Cr-substituted polar orthorhombic Hf0.5Zr0.5O2 with Cr on 6.25% of cation sites and 1.56% of the O sites vacant to compensate it, zero stress, single Hf15Zr15Cr2O63 SQS, homogeneous polarization switching via Pbcm, O ions crossing the cation planes; r²SCAN+rVV10 (remark: this method missed its lab check; real films switch at far lower fields); intrinsic coercive field from the maximum slope of the switching path, forward: 19.0 MV/cm; ideal coercive field from the steepest point of the switching energy profile, backward: 16.9 MV/cm
polar orthorhombic HfO2 (S.G. 29, Pca21), 1.56% O site vacancies, uncompensated, (111) film at 0% biaxial strain, Hf32O63 cell, uniform polarization reversal with oxygen crossing the cation planes, through Pbcm; DFT-PBEsol (remark: the same calculation in r2SCAN+rVV10 missed its lab check; real films switch at far lower fields); intrinsic coercive field from the maximum slope of the switching path, forward: 18.5 MV/cm; ideal coercive field from the steepest point of the switching energy profile, backward: 18.8 MV/cm
Mn-substituted polar orthorhombic HfO2 with Mn on 6.25% of cation sites and 3.12% of the O sites vacant to compensate it, zero stress, single Hf30Mn2O62 SQS, homogeneous polarization switching via Pbcm, O ions crossing the cation planes; DFT-r2SCAN (remark: the same calculation in r2SCAN+rVV10 missed its lab check; real films switch at far lower fields); intrinsic coercive field from the maximum slope of the switching path, forward: 18.4 MV/cm; ideal coercive field from the steepest point of the switching energy profile, backward: 18.5 MV/cm
polar orthorhombic (Pca21) HfO2 with Si on 6.25% of the cation sites, with the dopants filling adjacent cation planes in turn, normal to the polar phase's c axis, stress-free, Hf30Si2O64 cell, uniform polarization reversal with oxygen crossing the cation planes, through Pbcm; r²SCAN+rVV10 (remark: this method missed its lab check; real films switch at far lower fields); intrinsic coercive field from the maximum slope of the switching path, forward: 27.3 MV/cm; ideal coercive field from the steepest point of the switching energy profile, backward: 26.9 MV/cm
Mn-substituted polar orthorhombic ZrO2 with Mn on 9.38% of cation sites and 4.69% of the O sites vacant to compensate it, zero stress, single Zr29Mn3O61 SQS, homogeneous polarization switching via Pbcm, O ions crossing the cation planes; r²SCAN+rVV10 (remark: this method missed its lab check; a more distorted form of the stress-free polar phase is lower; real films switch at far lower fields); intrinsic coercive field from the maximum slope of the switching path, forward: 16.3 MV/cm; ideal coercive field from the steepest point of the switching energy profile, backward: 11.7 MV/cm
Ti-substituted Pca2₁ ZrO2, 6.25% of cation sites, (111) film with εxx = εyy = 0% in the film plane, one Zr30Ti2O64 SQS supercell, homogeneous reversal via space group Pbcm, O atoms traversing the cation planes; DFT-r2SCAN (remark: the same calculation in r2SCAN+rVV10 missed its lab check; real films switch at far lower fields); intrinsic coercive field from the maximum slope of the switching path, forward: 13.4 MV/cm; ideal coercive field from the steepest point of the switching energy profile, backward: 13.8 MV/cm
polar orthorhombic (Pca21) HfO2 with Si on 3.12% of the cation sites, stress-free, one quasi-random Hf31SiO64 cell, uniform polarization reversal through the tetragonal structure; r²SCAN+rVV10 (remark: this method missed its lab check; real films switch at far lower fields); intrinsic coercive field from the maximum slope of the switching path, forward: 11.5 MV/cm; ideal coercive field from the steepest point of the switching energy profile, backward: 11.3 MV/cm
wurtzite AlN with Sc on 50% of the cation sites, (0001) film at -2% biaxial strain, one quasi-random Al24Sc24N48 cell, uniform polarization reversal through the layered hexagonal structure; r²SCAN+rVV10 (remark: this method missed its lab check; real films switch at far lower fields); intrinsic coercive field from the maximum slope of the switching path, forward: 18.2 MV/cm; ideal coercive field from the steepest point of the switching energy profile, backward: 17.7 MV/cm
In-doped wurtzite Ga0.75Sc0.25N with In on 8.33% of cation sites, fully relaxed, one Ga32Sc12In4N48 SQS, uniform switching through the layered hexagonal (P6_3/mmc) structure; DFT (LDA) (remark: the same calculation in r2SCAN+rVV10 missed its lab check; real films switch at far lower fields); intrinsic coercive field from the maximum slope of the switching path, forward: 23.3 MV/cm; ideal coercive field from the steepest point of the switching energy profile, backward: 23.3 MV/cm
polar orthorhombic Hf0.5Zr0.5O2 (space group Pca2_1) with 12.5% of the cations replaced by Lu and 12.5% by Nb, zero stress, single Hf12Zr12Lu4Nb4O64 SQS cell, homogeneous polarization switching with polar and spacer layers interchanged; DFT (LDA) (remark: the same calculation in r2SCAN+rVV10 missed its lab check; another path to the same state is lower; real films switch at far lower fields); intrinsic coercive field from the maximum slope of the switching path, forward: 16.3 MV/cm; ideal coercive field from the steepest point of the switching energy profile, backward: 18.1 MV/cm
polar orthorhombic HfO2 containing Sn on 6.25% of cation sites and uncompensated V_O on 3.12% of O sites, stress-free, one Hf30Sn2O62 SQS, homogeneous ferroelectric reversal along the tetragonal-mediated path; DFT-PBEsol (remark: the same calculation in r2SCAN+rVV10 missed its lab check; the tetragonal structure is distorted; real films switch at far lower fields); intrinsic coercive field from the maximum slope of the switching path, forward: 15.3 MV/cm; ideal coercive field from the steepest point of the switching energy profile, backward: 9.2 MV/cm
Ce-substituted Pca2₁ HfO2, 6.25% of cation sites, Hf30Ce2O64 SQS (one configuration), (111) film strained biaxially by -2%, collective polarization reversal, o-t-o path; DFT-r2SCAN (remark: the same calculation in r2SCAN+rVV10 missed its lab check; the tetragonal structure is distorted; real films switch at far lower fields); intrinsic coercive field from the maximum slope of the switching path, forward: 24.9 MV/cm; ideal coercive field from the steepest point of the switching energy profile, backward: 14.2 MV/cm
Gd-substituted polar orthorhombic Hf0.5Zr0.5O2 with Gd on 6.25% of cation sites and 1.56% of the O sites vacant to compensate it, (001)-oriented film at -1% epitaxial strain, biaxial, one Hf15Zr15Gd2O63 special quasirandom structure, uniform switching in which polar layers become spacers and vice versa; DFT (LDA) (remark: the same calculation in r2SCAN+rVV10 missed its lab check; real films switch at far lower fields); intrinsic coercive field from the maximum slope of the switching path, forward: 9.7 MV/cm; ideal coercive field from the steepest point of the switching energy profile, backward: 6.3 MV/cm
polar orthorhombic HfO2 (space group Pca2_1) with 12.5% of the cations replaced by Sc and 12.5% by Nb, zero stress, single Hf24Sc4Nb4O64 SQS, homogeneous polarization switching via Pbcm, O ions crossing the cation planes; DFT (LDA) (remark: the same calculation in r2SCAN+rVV10 missed its lab check; real films switch at far lower fields); intrinsic coercive field from the maximum slope of the switching path, forward: 18.5 MV/cm; ideal coercive field from the steepest point of the switching energy profile, backward: 17.8 MV/cm
Zn/Si co-substituted wurtzite AlN with cation-site fractions of 8.33% Zn and 8.33% Si, (0001) epitaxial film, biaxial strain of +1%, alloy modelled by one Al40Zn4Si4N48 SQS, spatially uniform P reversal passing through hexagonal BN-like layers; DFT-r2SCAN (remark: the same calculation in r2SCAN+rVV10 missed its lab check; real films switch at far lower fields); intrinsic coercive field from the maximum slope of the switching path, forward: 35.7 MV/cm; ideal coercive field from the steepest point of the switching energy profile, backward: 36.2 MV/cm
Ca-substituted polar orthorhombic Hf0.5Zr0.5O2 with Ca on 3.12% of cation sites and 1.56% of the O sites vacant to compensate it, (111) film with εxx = εyy = -3% in the film plane, one Zr16Hf15CaO63 SQS supercell, homogeneous reversal via space group Pbcm, O atoms traversing the cation planes; DFT (LDA) (remark: the same calculation in r2SCAN+rVV10 missed its lab check; real films switch at far lower fields); intrinsic coercive field from the maximum slope of the switching path, forward: 15.7 MV/cm; ideal coercive field from the steepest point of the switching energy profile, backward: 18.1 MV/cm
polar orthorhombic (Pca21) HfO2 with In on 12.5% of the cation sites and Ta on 12.5% of the cation sites, stress-free, one quasi-random Hf24In4Ta4O64 cell, uniform polarization reversal with the polar and spacer layers swapping roles; DFT (LDA) (remark: the same calculation in r2SCAN+rVV10 missed its lab check; real films switch at far lower fields); intrinsic coercive field from the maximum slope of the switching path, forward: 16.1 MV/cm; ideal coercive field from the steepest point of the switching energy profile, backward: 15.7 MV/cm
wurtzite GaN with Mg on 16.7% of the cation sites and Ti on 16.7% of the cation sites, stress-free, one quasi-random Ga32Mg8Ti8N48 cell, uniform polarization reversal through the layered hexagonal structure; DFT (LDA) (remark: the same calculation in r2SCAN+rVV10 missed its lab check; real films switch at far lower fields); intrinsic coercive field from the maximum slope of the switching path, forward: 23.4 MV/cm; ideal coercive field from the steepest point of the switching energy profile, backward: 24.4 MV/cm
polar orthorhombic (Pca21) Hf0.5Zr0.5O2 with Ce on 6.25% of the cation sites, (111) film at -2% biaxial strain, one quasi-random Hf15Zr15Ce2O64 cell, uniform polarization reversal through the tetragonal structure; r²SCAN+rVV10 (remark: this method missed its lab check; real films switch at far lower fields); intrinsic coercive field from the maximum slope of the switching path, forward: 9.3 MV/cm; ideal coercive field from the steepest point of the switching energy profile, backward: 10.5 MV/cm
Zn/Ta co-substituted wurtzite AlN with cation-site fractions of 16.7% Zn and 8.33% Ta, fully relaxed, one Al36Zn8Ta4N48 SQS, uniform switching through the layered hexagonal (P6_3/mmc) structure; r²SCAN+rVV10 (remark: this method missed its lab check; real films switch at far lower fields); intrinsic coercive field from the maximum slope of the switching path, forward: 25.9 MV/cm; ideal coercive field from the steepest point of the switching energy profile, backward: 25.5 MV/cm
polar orthorhombic (Pca21) ZrO2 with Sc on 6.25% of the cation sites and compensating vacancies on 1.56% of the O sites, (001) film at +2% biaxial strain, one quasi-random Zr30Sc2O63 cell, uniform polarization reversal with oxygen crossing the cation planes, through Pbcm; DFT-PBEsol (remark: the same calculation in r2SCAN+rVV10 missed its lab check; real films switch at far lower fields); intrinsic coercive field from the maximum slope of the switching path, forward: 14.8 MV/cm; ideal coercive field from the steepest point of the switching energy profile, backward: 14.5 MV/cm
Pca2_1 Hf0.5Zr0.5O2:(Al,Ti) with 12.5% Al and 6.25% Ti on the cation sublattice and 3.12% charge-compensating V_O on the O sublattice, zero stress, single Hf13Zr13Al4Ti2O62 SQS cell, homogeneous polarization switching with polar and spacer layers interchanged; r²SCAN+rVV10 (remark: this method missed its lab check; a more distorted form of the stress-free polar phase is lower; real films switch at far lower fields); intrinsic coercive field from the maximum slope of the switching path, forward: 11.9 MV/cm; ideal coercive field from the steepest point of the switching energy profile, backward: 7.2 MV/cm
Si-doped wurtzite AlN with Si on 18.8% of cation sites and charge-compensating vacancies on 6.25% of cation sites, fully relaxed, one Al36Si9N48 SQS, uniform switching through the layered hexagonal (P6_3/mmc) structure; r²SCAN+rVV10 (remark: this method missed its lab check; real films switch at far lower fields); intrinsic coercive field from the maximum slope of the switching path, forward: 31.1 MV/cm; ideal coercive field from the steepest point of the switching energy profile, backward: 32.0 MV/cm
Ce-substituted Pca2₁ ZrO2, 18.8% of cation sites, zero stress, single Zr26Ce6O64 SQS, homogeneous polarization switching via Pbcm, O ions crossing the cation planes; DFT-PBEsol (remark: the same calculation in r2SCAN+rVV10 missed its lab check; real films switch at far lower fields); intrinsic coercive field from the maximum slope of the switching path, forward: 12.7 MV/cm; ideal coercive field from the steepest point of the switching energy profile, backward: 12.4 MV/cm
polar orthorhombic (Pca21) HfO2 with Al on 3.12% of the cation sites and F on 1.56% of the anion sites, stress-free, one quasi-random Hf31AlO63F cell, uniform polarization reversal with oxygen crossing the cation planes, through Pbcm; DFT-PBEsol (remark: the same calculation in r2SCAN+rVV10 missed its lab check; real films switch at far lower fields); intrinsic coercive field from the maximum slope of the switching path, forward: 15.7 MV/cm; ideal coercive field from the steepest point of the switching energy profile, backward: 15.7 MV/cm
polar orthorhombic ZrO2 (S.G. 29, Pca21), 1.56% O site vacancies, uncompensated, homogeneous switching via polar/spacer layer exchange, stress-free Zr32O63 cell; DFT-PBEsol (remark: the same calculation in r2SCAN+rVV10 missed its lab check; real films switch at far lower fields); intrinsic coercive field from the maximum slope of the switching path, forward: 11.6 MV/cm; ideal coercive field from the steepest point of the switching energy profile, backward: 9.0 MV/cm
wurtzite GaN with Dy on 16.7% of the cation sites, stress-free, one quasi-random Ga40Dy8N48 cell, uniform polarization reversal through the layered hexagonal structure; DFT (LDA) (remark: the same calculation in r2SCAN+rVV10 missed its lab check; real films switch at far lower fields); intrinsic coercive field from the maximum slope of the switching path, forward: 30.8 MV/cm; ideal coercive field from the steepest point of the switching energy profile, backward: 30.7 MV/cm
polar orthorhombic (Pca21) HfO2 with Ti on 6.25% of the cation sites, (001) film at -1% biaxial strain, one quasi-random Hf30Ti2O64 cell, uniform polarization reversal with the polar and spacer layers swapping roles; DFT-r2SCAN (remark: the same calculation in r2SCAN+rVV10 missed its lab check; real films switch at far lower fields); intrinsic coercive field from the maximum slope of the switching path, forward: 16.8 MV/cm; ideal coercive field from the steepest point of the switching energy profile, backward: 16.8 MV/cm
Pca2_1 Hf0.5Zr0.5O2:(Y,Gd) with 6.25% Y and 6.25% Gd on the cation sublattice and 3.12% charge-compensating V_O on the O sublattice, zero stress, single Hf14Zr14Y2Gd2O62 SQS, homogeneous polarization switching via Pbcm, O ions crossing the cation planes; r²SCAN+rVV10 (remark: this method missed its lab check; real films switch at far lower fields); intrinsic coercive field from the maximum slope of the switching path, forward: 21.2 MV/cm; ideal coercive field from the steepest point of the switching energy profile, backward: 28.1 MV/cm
wurtzite GaN with Hf on 6.25% of the cation sites and compensating vacancies on 2.08% of the cation sites, stress-free, one quasi-random Ga44Hf3N48 cell, uniform polarization reversal through the layered hexagonal structure; r²SCAN+rVV10 (remark: this method missed its lab check; real films switch at far lower fields); intrinsic coercive field from the maximum slope of the switching path, forward: 32.1 MV/cm; ideal coercive field from the steepest point of the switching energy profile, backward: 32.1 MV/cm
polar orthorhombic HfO2 (space group Pca2_1) with 12.5% of the cations replaced by Y and 12.5% by Nb, zero stress, single Hf24Y4Nb4O64 SQS, homogeneous polarization switching via Pbcm, O ions crossing the cation planes; DFT (LDA) (remark: the same calculation in r2SCAN+rVV10 missed its lab check; real films switch at far lower fields); intrinsic coercive field from the maximum slope of the switching path, forward: 17.7 MV/cm; ideal coercive field from the steepest point of the switching energy profile, backward: 18.3 MV/cm
polar orthorhombic (Pca21) HfO2 with Al on 6.25% of the cation sites and Ta on 6.25% of the cation sites, stress-free, one quasi-random Hf28Al2Ta2O64 cell, uniform polarization reversal with oxygen crossing the cation planes, through Pbcm; DFT (LDA) (remark: the same calculation in r2SCAN+rVV10 missed its lab check; real films switch at far lower fields); intrinsic coercive field from the maximum slope of the switching path, forward: 17.0 MV/cm; ideal coercive field from the steepest point of the switching energy profile, backward: 16.4 MV/cm